Simulation summary

* HgPt(CN)₂ [P2₁]: r²SCAN+rVV10 calculated minimum vertical gap between the valence and conduction bands 1.74 eV
* CdZn₃BeS₅ [P1]: GGA-PBE calculated minimum vertical gap between the valence and conduction bands 2.21 eV
* Sn₃Ir₂Te₃ [R3̄]: HSE calculated minimum vertical gap between the valence and conduction bands 0.60 eV
* CsK₂Lu₃O₆ [C2/m]: HSE calculated minimum vertical gap between the valence and conduction bands 4.79 eV, density 7.10 g/cm³, signed distance to the hull of all other phases (positive above) 14 meV/atom
* LiCoCl3 [R3c]: r²SCAN+U+rVV10 calculated minimum vertical gap between the valence and conduction bands 3.30 eV
* Li₂CaMgBi₂ [P4̄m2]: HSE calculated minimum vertical gap between the valence and conduction bands 1.29 eV
* MoSiO₅ [Cc]: HSE calculated minimum vertical gap between the valence and conduction bands 3.65 eV
* NaFeO2 [P41212]: r²SCAN+U calculated minimum vertical gap between the valence and conduction bands 3.57 eV
* LiBC₄N₄ [P4̄3m]: HSE calculated minimum vertical gap between the valence and conduction bands 8.13 eV
* Cs2NiGeBr6 [P-3m1]: r²SCAN calculated minimum vertical gap between the valence and conduction bands 1.57 eV
* Rb₂CuNiF₆ [P4/mbm]: r²SCAN+U calculated minimum vertical gap between the valence and conduction bands 1.48 eV
* AgHgSCl [Pmma]: HSE calculated minimum vertical gap between the valence and conduction bands 2.68 eV